Simulation summary

When a Sn substitutional on Ti in rutile O₂Ti (P4₂/mnm, tetragonal) is calculated with DD-RSH-CAM (remark: this charge state isn't settled), the distance from the Sn atom to its nearest neighbour, O (charge +2) is 1.93 Å and the displacement of the Sn atom from the lattice site (charge +2) is 0.29 Å. We ran PBEsol on HSE06 geometries on C on O's site next to F on O's site in α-Al2O3 (R-3c) (charge +1, spin 1, about C1 symmetry, nucleus: Al with 5 O at 1.82 to 2.09 Å and 1 C at 2.10 Å, 2.1 Å from the atom with the most spin) (remark: the ground state is unsure; the isotropic part lacks core polarization) and found that its isotropic ²⁷Al hyperfine coupling a is 32.5 MHz and its axial ²⁷Al hyperfine coupling b (A∥ = a + 2b) is 5.14 MHz. When F on C's site in 3C-SiC (F-43m) (charge +2, 1 unpaired electron, no free-carrier scattering, 1e20 defects/cm³) is calculated with r²SCAN + T-matrix and Boltzmann transport (remark: this method missed its lab check on dopants that give free carriers; the defect's scattering is probably a little low; leaves out scattering by the defect's spin or reorientation; rough, as an atom is too loosely held to be harmonic), the mean phonon-defect scattering rate (2 THz) is 15 ns⁻¹, the mean phonon-defect scattering rate (3 THz) is 150 ns⁻¹, the mean phonon-defect scattering rate (4 THz) is 19 ns⁻¹, the mean phonon-defect scattering rate (6 THz) is 100 ns⁻¹, the mean phonon-defect scattering rate (8 THz) is 180 ns⁻¹ and the mean phonon-defect scattering rate (12 THz) is 85 ns⁻¹. We ran r²SCAN+rVV10 on single Cd atom on free-standing monolayer 1H-MoTe₂ with one Te of the top layer substituted by O (remark: this method missed its lab check) and found that its binding energy (at its deepest site, against the free atom, positive if bound) is 0.62 eV, its energy relative to the free atom (at the transition state for passing through) is 2.50 eV, its energy relative to bulk Cd (at its deepest site) is 0.71 eV, its energy relative to bulk Cd (at the transition state for passing through) is 3.83 eV, its energy relative to an adatom on the pristine sheet (at its deepest site) is -0.37 eV and its energy relative to an adatom on the pristine sheet (at the transition state for passing through) is 2.75 eV. When an O atom (bonded to 2 In and 1 Ga; 3.39 Å from the defect) at an O vacancy with one H 2.0 Å away (charge -1; as H on metal; the missing O was bonded to 3 In; the metals nearest to the vacant site are In at 1.7 Å, In at 1.7 Å, In at 2.2 Å, Ga at 3.6 Å and Ga at 3.6 Å) in a-In–Ga–Zn–O with cation ratio In:Ga:Zn = 3:1:2 is calculated with r2SCAN (remark: not checked against measurements; a learned potential made the glass; metals trap two of the electrons, and in HSE06 such forms are almost never as stable as charge +1; without the cell's charged background, about 0.2 eV higher per unit of positive charge; with the core hole its sign may differ), the initial-state O 1s binding-energy shift (relative to its element's mean in the defect-free film) is -0.50 eV and the initial-state O 1s binding-energy shift (relative to the same atom without the defect) is -0.06 eV. We ran r²SCAN+rVV10 on XeF₂ on aminated monoclinic HfO₂(001) bearing 3.8 nm⁻² bridging NH₂ and 3.8 nm⁻² bridging OH (molecular adsorption, coverage 0.95 nm⁻²) (remark: not checked against measurements; the surface is metastable, as it has a lower form; at best metastable, as a reacted form is lower in r2SCAN+rVV10) and found that its adsorption energy (negative if bound) is -0.63 eV. When one He atom on free-standing graphene with a 16-atom hole (four rings, fused as in pyrene) whose 10 rim atoms each carry one F is calculated with rev-vdW-DF2 on r²SCAN+rVV10 geometries (remark: r2SCAN+rVV10 missed its lab check on the few such cases measured), the adsorption energy (in its physisorption well, negative if bound) is -0.030 eV. When the reaction Al-O + HCl → Al-Cl + H-O of one molecule with one Al-O bond in glassy Zr₂Al₂O₇ (one representative bond, r = 2.08 Å, attacked atom Al (neighbors O ×5), leaving atom O (neighbors Al ×2, Zr ×2, angles to the bond 91°/94°/109°)) is calculated with PBE0-D3(BJ) on r²SCAN+rVV10 geometries (remark: a learned potential made the glass; the molecule falls apart with no barrier), the calculated gap of the cell at Γ (in the product) is 6.33 eV.